Simulation summary

Task: estimate the HSE06 on r2SCAN geometries result for an O atom (bonded to 3 Ga; 2.84 Å from the defect) at an O vacancy (charge +2; the missing O was bonded to 3 Ga; nearest metals Ga at 2.0 Å, Ga at 2.0 Å, Ga at 2.3 Å, Ga at 2.8 Å and Ga at 3.0 Å) in non-crystalline In-Ga oxide of metal composition In:Ga = 1:5 (remark: such values missed their lab check; a learned potential made the glass).
Answer: quadrupole coupling C_Q of ¹⁷O 5.94 MHz